| formula | symmetry | case | functional | remark | result |
|---|---|---|---|---|---|
| bare RuAl(110) | - | Cl atom (bonded to Al, and to Ru of the surface) of intact adsorbed AlMe2Cl, coverage 1.00 per nm² | r2SCAN on r2SCAN+rVV10 geometries | at best metastable, as a reacted form is lower | net Bader charge of the chlorine atom in the ground state -0.74 e; Bader charge on Cl in the core-hole state, including the charge of the hole -0.10 e; change in adsorbate Bader electron population from the ground state to the core-hole state (overestimates electron transfer) 0.53 |
| the gas-phase dissociative electron attachment e⁻ + 1,2,4,5-C6H2F4 → C6H2F3⁻ (SMILES Fc1[c]cc(F)c(F)c1) + F | - | parent molecule: 1,2,4,5-tetrafluorobenzene | r2SCAN-D4//ωB97X-D3(BJ) | not checked against measurements | thermochemical threshold at 0 K 3.24 eV |
| adsorbate-free Co(0001) | - | reaction HfCl4 → HfCl3* + Cl* (dissociative adsorption), 0.84 nm² cell | transition-state theory on r2SCAN+rVV10 | this method missed its lab check on barriers | log10(k/s⁻¹) from the adsorbed state at 100 °C 10.4; log10(k/s⁻¹) from the adsorbed state at 200 °C 10.8; log10(k/s⁻¹) from the adsorbed state at 300 °C 11.0; log10(k/s⁻¹) from the adsorbed state at 400 °C 11.2 |
| Al (fcc) Σ=3 symmetric tilt GB, GB plane (112), rotation axis [1-10] | - | - | GGA-PBEsol | not checked against measurements | work of separation per unit area 1.80 J/m² |
| vacuum-separated Hf0.5Zr0.5O2 (001) slab containing 2 cation planes and constructed from the tetragonal structure (space group P42/nmc) | - | indexed on a 3.6 × 3.6 × 5.2 Å cell, Hf and Zr in alternate planes, with 2 × (O replaced by 2 F) on each face per 26 Å² cell | one-shot HSE06 on r2SCAN+rVV10 orbitals and geometries | not checked against measurements; the film left that phase as it relaxed, and what it became depends on the search; the bare film was held to its symmetry | oxygen-to-fluorine substitution energy of the bare film per O replaced by 2 F (reactant HF, byproduct H2O, negative if favorable) -2.028 eV |
| surface reaction MoI4* + Si* → MoI3* + SiI* on the Si-terminated Mo5Si3(110) surface | - | - | optB88-vdW//rev-vdW-DF2 | this method puts whole depositions too far uphill | ΔE_rxn (species adsorbed separately) -1.90 eV |
| gaseous RuI4⁻ | - | sextet, anion of: ruthenium tetraiodide | ωB97X-D3(BJ) | a ground state's spin is unsure | E_ZPE 0.064 eV; lowest vibrational frequency in the harmonic approximation 40 cm-1; harmonic wavenumber of the highest-frequency mode 217 cm-1 |
| the gas-phase protolysis TiBr4 + (CH3)2NNH2 → Ti(CH3N(CH3)NH)Br3 + HBr | - | - | PW6B95-D3(BJ)//ωB97X-D3(BJ) | the same calculation in ωB97M-V missed its lab check on transition metals' reaction enthalpies | ΔrH(298 K) -8.0 kJ mol⁻¹ |
| NH3* + F* -> NH2* + HF* on Mo (321) | - | - | RPBE//rev-vdW-DF2 | not checked against measurements | ΔE_rxn (species adsorbed separately) 0.85 eV |
| gaseous Ni(PF3)4 | - | name: tetrakis(trifluorophosphine)nickel | binary-encounter-Bethe (BEB) theory on Hartree-Fock orbitals with an ωB97M-V threshold | not checked against measurements; its ionization threshold is unsure; Hartree-Fock's electronic state may differ from DFT's | 10 eV total electron ionisation (EI) cross-section 0.109 Å²; 12 eV total electron ionisation (EI) cross-section 0.466 Å²; 15 eV total electron ionisation (EI) cross-section 1.02 Å²; 20 eV total electron ionisation (EI) cross-section 2.40 Å²; 30 eV total electron ionisation (EI) cross-section 8.40 Å²; 50 eV total electron ionisation (EI) cross-section 16.2 Å² |
| perovskite-phase SrTiO3 with La occupying 1 of the Sr sites and Al occupying 1 of the Ti sites in 4 formula units | - | lowest arrangement found, (001) film at +1% biaxial strain, space group P1, pseudocubic axes a ≤ b | DFT-LDA | the same calculation in r2SCAN+rVV10 missed its lab check; for one orientation of the dopants; the cell is polar, so this may be a frozen ferroelectric's response; r2SCAN+rVV10 missed a lab check of how strain shifts anatase's soft mode; omits the quantum motion that keeps real SrTiO3 non-polar | frequency of the a-polarised soft phonon 61 cm-1; soft-mode frequency along the b axis 39 cm-1; soft TO mode frequency for E ∥ c 162 cm-1; fraction of the a-axis ionic permittivity due to the soft mode 0.19; fractional soft-mode contribution to ε_ion along b 0.15; soft-mode share of the c-axis lattice permittivity 0.12 |
| solid Ni(C13H14) (C13H14 has SMILES c1c[cH-]c(CCCc2ccc[cH-]2)c1) | - | molecular crystal, space group P21/c, 4 formula units per primitive cell | rev-vdW-DF2 | - | density 1.546 g cm⁻³; lattice parameter along the unique axis 7.513 Å |
| alpha-quartz SiO2 | P3221 | B–As defect pair (B_Si–As_Si), in its lowest form at each charge | HSE06 hybrid DFT | not checked against measurements | relaxation volume of the defect with charge 0 -13.6 Å³; slope of the defect formation energy versus biaxial strain in the (001) plane (tensile positive) for charge state 0 54 meV/%; lowest slope of formation energy vs. tensile strain among defect orientations, uniaxial stress along [100], charge 0 14 meV/%; strain derivative of the defect formation energy for uniaxial stress along [100] (tensile strain positive), charge state 0, maximum over defect orientations 44 meV/% |
| the aqueous oxidation of the Ge-Si bond of Ge(SiH3)(OH)2-SiH3 (a cluster model of SiGe) by H2O2 | - | 1 further explicit water, etchant at 1 mol/L, multistep oxidation | DLPNO-CCSD(T)/CBS//B3LYP-D4 plus ωB97M-V/SMD solvation | this method missed its lab check; the change with temperature is unreliable; ωB97M-V's barriers for Ge and SiGe are far above those from measured etch rates | base-10 logarithm of the per-bond Eyring rate in s⁻¹ at 80 °C and an etchant concentration of 1 mol L⁻¹ -4.4 |
| a-InGaZnO4 (low density, 5.53 g/cc) | - | Zn atom (bonded to 4 O; 3.71 Å from the defect) at interstitial H (charge +1; as a hydroxyl; nearest metals Ga at 2.4 Å, Ga at 2.6 Å, Zn at 2.6 Å, Zn at 2.9 Å and Ga at 3.0 Å) | HSE06 on r2SCAN geometries | such values missed their lab check; a learned potential made the glass; the sign means little, as η is near 1 | nuclear quadrupole coupling constant C_Q of ⁶⁷Zn -35.9 MHz |
| suspended 8-cation-layer-thick membrane cut parallel to the (100) plane of polar orthorhombic HfO2 (Pmn2_1) | - | indexed on a 3.4 × 5.1 × 3.8 Å cell, bare | r2SCAN+rVV10 | this method missed its lab check | Δd_1,2/d_bulk (cation layers counted from the surface, average of both surfaces) -21.4 %; Δd_2,3/d_bulk (cation layers counted from the surface, average of both surfaces) 13.8 %; Δd_3,4/d_bulk (cation layers counted from the surface, average of both surfaces) -8.0 %; Δd_4,5/d_bulk (cation layers counted from the surface, average of both surfaces) 6.6 % |
| reaction RuCp2* → Ru(cyclo[CCHCHCHCH])(Cp)* + H* on Ru(0001) precovered with 7.5 NH per nm² | - | 1.59 nm² cell | harmonic transition-state theory on r2SCAN+rVV10//rev-vdW-DF2 | the same calculation in rev-vdW-DF2 missed its lab check on clean surfaces' barriers; may be too fast, as any rise to the separated fragments isn't counted | log10 kf(200 °C) in s⁻¹ 9.9; log10 kf(300 °C) in s⁻¹ 10.4; log10 kf(400 °C) in s⁻¹ 10.7 |
| a-In–Ga–Zn–O with cation ratio In:Ga:Zn = 3:2:1 | - | O atom (neighbours Ga at 1.83 Å (which has 2 O), Ga at 1.90 Å (4 O), In at 2.12 Å (5 O); 2.72 Å from the defect) at an O vacancy holding one H (charge 0; as H on metal; the missing O was bonded to 2 In and 1 Ga; nearest metals Ga at 1.9 Å, In at 2.0 Å, In at 2.3 Å, Ga at 3.3 Å and Zn at 3.4 Å) | LAK on r2SCAN geometries | a learned potential made the glass; it may ionize in a larger cell; this form is never the stable one in HSE06 | local s spin magnetization inside the PAW sphere 0.005 electrons; l = 1 projected spin population in the atom's PAW augmentation sphere 0.041 electrons |
| Si(NH2)3-NHBH2 cluster model of SiBN at the second transition state of Si–N cleavage by HF(aq) with H3O⁺(aq) | - | 3 further explicit waters, etchant at 1 mol/L, its parts already together, associative path; at this point: H transfer | B3LYP-D4/C-PCM | - | d(Si–N) for the bond to the leaving group 1.752 Å; magnitude of the unstable-mode frequency 494 cm-1 |
| the first transition state in the aqueous cleavage of the Si-O bond of Si(OH)3-OSi(OH)3 (a cluster model of SiO2) by HF2⁻ | - | 1 further explicit water, etchant at 1 mol/L, associative path; at this point: Si-F forms | ωB97M-V/SMD//B3LYP-D4 | - | Si-O Wiberg bond order (bond to the leaving group) 0.64; IAO-derived charge of the silicon center 1.92 e; net atomic charge of the leaving O from IAO population analysis -1.04 e; WBI(Si–F, forming) 0.22 |
| wurtzite AlN | - | Al vacancy (V_Al), charge 0, spin 3/2, about C3v symmetry, nucleus: Al with 4 N at 1.89 to 1.91 Å, 5.94 Å from the atom with the most spin | HSE06 hybrid DFT | the isotropic part lacks core polarization | smallest-magnitude principal value of the ²⁷Al hyperfine tensor 0.86 MHz; intermediate-magnitude principal component of A(²⁷Al) 0.86 MHz; largest-magnitude principal component of A(²⁷Al) 1.26 MHz |
| gaseous Al(NHSiH2NHSiH2CH3)(CH3CH(CH3)O)(CH3) | - | - | ωB97X-D3(BJ) | - | dipole moment 2.32 D |
| sphalerite-type AlN with Mg and Zr occupying 4.17% and 4.17% of the cation sublattice, respectively | - | stress-free, one quasi-random Al44Mg2Zr2N48 cell | HSE06 on r2SCAN+rVV10 geometries | not checked against measurements | highest occupied level relative to that of the wurtzite phase, aligned at the anions 0.53 eV; conduction-band offset relative to the wurtzite phase, aligned at the anions -1.03 eV |
| B2 AgLa | - | r2SCAN structure | r2SCAN with spin–orbit coupling + Boltzmann transport with a constant mean free path | the same calculation in r2SCAN missed its lab check; the lattice has imaginary phonons at 295 K in one or more functionals | ordinary low-field Hall coefficient RH at 295 K (negative for electrons) 1.41 ×10⁻¹⁰ m³/C |